{"compound": "SiC", "space_group": "P63mc", "system": "interstitial lithium at a (0001) triple Shockley-type stacking fault, (5,3) in Zhdanov notation,, 4H stacking, Zhdanov indices ordered towards the Si face, total charge +1 e", "method": "PBEsol on rescaled r2SCAN geometries (VASP)", "remark": "not checked against measurements; uncertain by about 0.01 eV from the potential step across the fault", "segregation energy (on the lowest site near the fault's middle, negative if bound, from the side of the polar fault on which the guest's energy is lower) [eV]": 0.064}
{"compound": "reaction AlH3(N(CH3)3)* → AlH3* + N(CH3)3* on Mo(110) precovered with 2.3 acac per nm²", "system": "1.75 nm² cell, acac: acetylacetonate", "method": "harmonic transition-state theory on optB88-vdW//rev-vdW-DF2", "remark": "the same calculation in rev-vdW-DF2 missed its lab check on clean surfaces' barriers; the layer has a lower arrangement that the search missed; only an estimate, as no saddle converged; may be too fast, as any rise to the separated fragments isn't counted", "log10 of the reaction probability per collision from the gas (300 °C, if the layer doesn't block it)": 0.0}
{"compound": "ordered In0.25Al0.75P", "space_group": "P-43m", "system": "Pd_In, alloy with an ordered atomic arrangement", "method": "DFT-HSE06", "zero phonon line (electron capture at charge 0) [eV]": 1.33, "relaxation energy (electron capture at charge 0) [eV]": 0.21, "mean phonon energy (electron capture at charge 0) [meV]": 36, "lower bound on the Huang Rhys factor (electron capture at charge 0)": 5.7, "classical barrier to nonradiative capture (electron capture at charge 0) [eV]": 1.53, "emission peak if radiative (electron capture at charge 0) [eV]": 1.12}
{"compound": "subsurface O_i in Cu(100)", "system": "weakest-bound O at 5.1 atoms/nm² (3/cell), most stable site at 2.15–4.3 Å depth, others still adsorbed", "method": "BEEF-vdW on rescaled rev-vdW-DF2 geometries", "remark": "the same calculation in rev-vdW-DF2 missed its lab check on pure metals", "energy relative to O on the surface [eV]": 1.62}
{"compound": "intermediate 2 of the aqueous Ge(OH)3-OGe(OH)3 + H3PO4 reaction (Ge-O bond breaking, cluster model of GeO2)", "system": "4 further explicit waters, etchant at 1 mol/L, associative path; at this point: adduct", "method": "ωB97M-V/SMD//B3LYP-D4", "Ge-O Wiberg bond order (bond to the leaving group)": 0.36, "intrinsic atomic orbital charge on the central Ge [e]": 1.75, "intrinsic atomic orbital charge on the leaving O [e]": -0.81}
{"compound": "NH2O⁻ attack on a Si(OSiH3)3-OH cluster representing SiO2 with Si–O bond rupture in aqueous medium", "system": "microsolvated by 3 extra waters, 1 mol/L etchant, associative route", "method": "ωB97M-V/SMD//B3LYP-D4", "remark": "this method missed its lab check", "Gibbs energy of the reactant complex relative to the separated reactants (25 °C) [kJ/mol]": -30.9, "Gibbs energy of the first transition state relative to the separated reactants (Si-O forms and H transfer, 25 °C) [kJ/mol]": 11.8, "Gibbs energy of the intermediate relative to the separated reactants (adduct, 25 °C) [kJ/mol]": -12.4, "Gibbs energy of the second transition state relative to the separated reactants (Si-O breaks, 25 °C) [kJ/mol]": 52.4, "Gibbs energy of the product complex relative to the separated reactants (25 °C) [kJ/mol]": 35.6}
{"compound": "polar orthorhombic (Pca21) HfO2 with Eu on 6.25% of the cation sites and compensating vacancies on 1.56% of the O sites", "system": "zero stress, single Hf30Eu2O63 SQS, lowest-energy unconstrained switching path found, 32 f.u. reversed", "method": "r2SCAN+rVV10", "remark": "not checked against measurements", "switching barrier [meV per formula unit]": 48.7}
{"compound": "the transition state of the gas-phase ligand exchange Mo(CH2CHCH2)4 + Si2H6 → MoH(CH2CHCH2)3 + CH2CHCH2SiH2SiH3", "system": "singlet path", "method": "ωB97X-D3(BJ)", "Mo-C distance (breaking bond) [Å]": 2.59, "Mo-C Mayer bond order (breaking bond)": 0.36, "Si-H distance (breaking bond) [Å]": 1.67, "Si-H Mayer bond order (breaking bond)": 0.35, "Mo-H distance (forming bond) [Å]": 1.71, "Mo-H Mayer bond order (forming bond)": 0.53}
{"compound": "decomposition of RuCl4* to RuCl3* + Cl* over aluminum-terminated RuAl(100) with preadsorbed hydrogen (16.7 atoms/nm²)", "system": "surface cell area 1.07 nm²", "method": "harmonic transition-state theory on rev-vdW-DF2", "remark": "this method missed its lab check on clean surfaces' barriers; the layer rearranges into a higher form than its reference, and a lower one may exist; any barrier to entering the layer is left out; may be too fast, as any rise to the separated fragments isn't counted", "log10 of the reaction probability per collision from the gas (300 °C, if the layer doesn't block it)": 0.0}
{"compound": "alpha-quartz SiO2", "space_group": "P3221", "system": "Zr on Si's site next to interstitial Cu, charge +1", "method": "DFT-r2SCAN", "remark": "such values missed their lab check", "initial-state O 1s binding-energy shift from the perfect crystal (mean over 2 atoms 1.5 Å from the defect's centre) [eV]": 1.34, "initial-state O 1s binding-energy shift from the perfect crystal (mean over 2 atoms 2.9 Å from the defect's centre) [eV]": 0.55, "initial-state Si 2p binding-energy shift from the perfect crystal (mean over 2 atoms 2.9 Å from the defect's centre) [eV]": 0.72, "initial-state O 1s binding-energy shift from the perfect crystal (mean over 2 atoms 3.3 Å from the defect's centre) [eV]": 1.62, "initial-state O 1s binding-energy shift from the perfect crystal (mean over 2 atoms 3.7 Å from the defect's centre) [eV]": 0.79, "initial-state Si 2p binding-energy shift from the perfect crystal (mean over 2 atoms 3.8 Å from the defect's centre) [eV]": 0.50}
{"compound": "F-43m phase of AlP with Te-for-P substitution at 6.25% of the P positions (doping level 1.5×10²¹ cm⁻³)", "system": "neutral dopants in a periodic supercell, undoped r2SCAN lattice parameters, without SOC", "method": "HSE06 on r2SCAN geometries", "remark": "this method missed its lab check", "Fermi level above the valence band edge [eV]": 2.692, "optical effective mass of the electrons [m_e]": 0.417, "unscreened plasma energy [eV]": 2.24}
{"compound": "the reaction Ni(iPr-dad)2* → Ni(CH3CH(CH3)NCHCHNC(CH3)CH3)(iPr-dad)* + H* on Al/Ni-terminated NiAl(110) precovered with 0.6 iPr-dad per nm²", "system": "1.64 nm² cell, iPr-dad: 1,4-diisopropyl-1,4-diazabutadiene", "method": "harmonic transition-state theory on rev-vdW-DF2", "remark": "this method missed its lab check on clean surfaces' barriers; any barrier to entering the layer is left out; may be too fast, as any rise to the separated fragments isn't counted", "log10 of the reaction probability per collision from the gas (300 °C, if the layer doesn't block it)": -2.2}
{"compound": "reaction Ni(iPr-dad)2(g) + 42/5 chd(g) → Ni(s) + 42/5 C6H6(g) + 6 C2H4(g) + 4 HCN(g) + 52/5 H2(g)", "system": "chd: 1,3-cyclohexadiene, iPr-dad: 1,4-diisopropyl-1,4-diazabutadiene", "method": "rev-vdW-DF2", "remark": "this method missed its lab check, putting depositions too far uphill", "electronic reaction energy [eV]": 9.63, "reaction free energy with each gas at 1 bar (200 °C) [eV]": -6.27, "reaction free energy with each gas at 1 bar (300 °C) [eV]": -8.97, "reaction free energy with each gas at 1 bar (400 °C) [eV]": -11.70}
{"compound": "V", "space_group": "Im-3m", "system": "[111] tensile deformation with full transverse and shear relaxation", "method": "DFT-r2SCAN", "remark": "past the first instability in r2SCAN", "shortest V-V distance (among the unstrained crystal's neighbours, at the highest stress) [Å]": 2.5, "longest V-V distance (among the unstrained crystal's neighbours, at the highest stress) [Å]": 3.55}
{"compound": "MoO2Cl on Si-terminated Mo3Si(110) with 17.7 preadsorbed Si atoms per nm²", "system": "surface cell area 1.35 nm²", "method": "RPBE//rev-vdW-DF2", "remark": "the same calculation in rev-vdW-DF2 missed its lab check on clean surfaces; the search may have missed a lower arrangement of the layer", "adsorption energy (negative if bound) [eV]": -2.28}
{"compound": "ordered Hf0.5Zr0.5O2", "space_group": "Pc", "system": "(Ga_Hf–La_Zr) defect complex, polar orthorhombic phase, Hf and Zr in alternate (001) planes, charge -1, spin 1/2, about C1 symmetry, nucleus: Ga with 5 O at 1.89 to 2.10 Å, part of the defect, 2.69 Å from the atom with the most spin", "method": "DD-PBE0 on HSE06 geometries", "remark": "this charge is never the stable one", "quadrupole coupling eQVzz/h of ⁶⁹Ga [MHz]": 15.3, "net spin on the atom (in its Voronoi cell) [electrons]": -0.005}